[r2SCAN with HSE06 band edges] La₂W₂O₉ [P-1, No. 2], N_O, Wyckoff site 2i, x = 0.49, y = 0.15, z = 0.72 (remark: further charges may be stable): zero-phonon line for electron capture in charge state 0 = 2.66 eV, reorganization energy for electron capture by the q = 0 defect = 1.30 eV, mean phonon energy of the q → q − 1 electron-capture transition with q = 0 = 55 meV, lower limit on the Huang–Rhys factor for electron capture by a center of charge 0 = 23.6, classical activation energy for non-radiative electron capture by a centre of charge 0 = 0.35 eV, luminescence band maximum for radiative capture of an electron by the defect with charge 0 = 1.36 eV
[r2SCAN with HSE06 band edges] LaCuTeS [P2₁/c, No. 14], Hᵢ: 0–0 transition energy for hole capture starting from charge state -1 = 0.62 eV, structural relaxation energy after a defect of charge -1 captures a hole = 0.24 eV, average vibrational quantum for hole capture by a center of charge -1 = 48 meV, classical barrier for nonradiative hole capture in charge state -1 = 0.16 eV, emission maximum assuming radiative hole capture by a center of charge -1 = 0.39 eV, spectral width of the emission at T = 300 K (h⁺ capture, initial q = -1) = 0.29 eV
[r2SCAN with HSE06 band edges] wolframite-type GaTaO4 [P2/c], Si on Ga's site: 0–0 transition energy for hole capture starting from charge state 0 = 4.49 eV, structural relaxation energy after a defect of charge 0 captures a hole = 1.11 eV, average vibrational quantum for hole capture by a center of charge 0 = 67 meV, lower bound on the Huang–Rhys factor S for hole capture in charge state 0 = 16.7, classical barrier for nonradiative hole capture in charge state 0 = 2.56 eV, emission maximum assuming radiative hole capture by a center of charge 0 = 3.38 eV
[r2SCAN with HSE06 band edges] Ba3MgTa2O9 [P-3m1], Fe on Mg's site (remark: further charges may be stable): 0–0 transition energy for hole capture starting from charge state 0 = 3.06 eV, structural relaxation energy after a defect of charge 0 captures a hole = 0.81 eV, average vibrational quantum for hole capture by a center of charge 0 = 83 meV, lower bound on the Huang–Rhys factor S for hole capture in charge state 0 = 9.7, classical barrier for nonradiative hole capture in charge state 0 = 1.57 eV, emission maximum assuming radiative hole capture by a center of charge 0 = 2.25 eV
[r2SCAN with HSE06 band edges] KSnPS₄ [P2₁/c, No. 14], Sb_Sn: 0–0 transition energy for hole capture starting from charge state 0 = 1.63 eV, structural relaxation energy after a defect of charge 0 captures a hole = 1.24 eV, average vibrational quantum for hole capture by a center of charge 0 = 14 meV, lower bound on the Huang–Rhys factor S for hole capture in charge state 0 = 89.2, classical barrier for nonradiative hole capture in charge state 0 = 0.03 eV
[r2SCAN with HSE06 band edges] 10H-zinc monosulfide, Zn_S, crystallographic site 2a located at 0, 0, 0.28: 0–0 transition energy for hole capture starting from charge state +1 = 1.74 eV, structural relaxation energy after a defect of charge +1 captures a hole = 0.56 eV, average vibrational quantum for hole capture by a center of charge +1 = 26 meV, lower bound on the Huang–Rhys factor S for hole capture in charge state +1 = 21.5, classical barrier for nonradiative hole capture in charge state +1 = 0.62 eV, emission maximum assuming radiative hole capture by a center of charge +1 = 1.18 eV
[r2SCAN with HSE06 band edges] monoclinic dysprosium sesquioxide, Mg_Dy, Wyckoff site 4i, x = 0.47, y = 0, z = 0.19: zero-phonon line for electron capture in charge state 0 = 4.60 eV, reorganization energy for electron capture by the q = 0 defect = 1.08 eV, mean phonon energy of the q → q − 1 electron-capture transition with q = 0 = 50 meV, lower limit on the Huang–Rhys factor for electron capture by a center of charge 0 = 21.7, classical activation energy for non-radiative electron capture by a centre of charge 0 = 2.89 eV, luminescence band maximum for radiative capture of an electron by the defect with charge 0 = 3.53 eV
[r2SCAN with HSE06 band edges] IrV₃O₉ [C2/c, No. 15], Ir_V, 4e Wyckoff site, (x, y, z) = (0, 0.47, 0.25) (remark: further charges may be stable): 0–0 transition energy for hole capture starting from charge state -1 = 1.18 eV, structural relaxation energy after a defect of charge -1 captures a hole = 0.52 eV, average vibrational quantum for hole capture by a center of charge -1 = 34 meV, classical barrier for nonradiative hole capture in charge state -1 = 0.21 eV, emission maximum assuming radiative hole capture by a center of charge -1 = 0.66 eV, spectral width of the emission at T = 300 K (h⁺ capture, initial q = -1) = 0.41 eV
[HSE06 hybrid DFT] ordered Ga₀.₂₅Al₁.₇₅O₃ [R-3, No. 148], Mg_Al, Wyckoff position 18f (0.0, 0.5, 0.15) (remark: further charges may be stable): zero-phonon line for electron capture in charge state 0 = 6.70 eV, reorganization energy for electron capture by the q = 0 defect = 1.42 eV, mean phonon energy of the q → q − 1 electron-capture transition with q = 0 = 73 meV, lower limit on the Huang–Rhys factor for electron capture by a center of charge 0 = 19.3, classical activation energy for non-radiative electron capture by a centre of charge 0 = 4.92 eV, luminescence band maximum for radiative capture of an electron by the defect with charge 0 = 5.28 eV
[r2SCAN with HSE06 band edges] La2SiO4Se [Pbcm], Si vacancy (remark: further charges may be stable): zero-phonon line for electron capture in charge state -3 = 2.79 eV, reorganization energy for electron capture by the q = -3 defect = 0.88 eV, mean phonon energy of the q → q − 1 electron-capture transition with q = -3 = 27 meV, lower limit on the Huang–Rhys factor for electron capture by a center of charge -3 = 32.5, classical activation energy for non-radiative electron capture by a centre of charge -3 = 1.03 eV, luminescence band maximum for radiative capture of an electron by the defect with charge -3 = 1.91 eV
[r2SCAN with HSE06 band edges] aluminum orthotantalate (AlTaO₄) [I4₁md, No. 109], Fe_Ta: zero-phonon line for electron capture in charge state -1 = 2.49 eV, reorganization energy for electron capture by the q = -1 defect = 1.25 eV, mean phonon energy of the q → q − 1 electron-capture transition with q = -1 = 80 meV, lower limit on the Huang–Rhys factor for electron capture by a center of charge -1 = 15.6, classical activation energy for non-radiative electron capture by a centre of charge -1 = 0.31 eV, luminescence band maximum for radiative capture of an electron by the defect with charge -1 = 1.24 eV
[r2SCAN with HSE06 band edges] PbFCl-type NdSF, Mg_Nd (remark: further charges may be stable): zero-phonon line for electron capture in charge state 0 = 1.74 eV, reorganization energy for electron capture by the q = 0 defect = 0.74 eV, mean phonon energy of the q → q − 1 electron-capture transition with q = 0 = 28 meV, lower limit on the Huang–Rhys factor for electron capture by a center of charge 0 = 26.7, classical activation energy for non-radiative electron capture by a centre of charge 0 = 0.33 eV, luminescence band maximum for radiative capture of an electron by the defect with charge 0 = 0.99 eV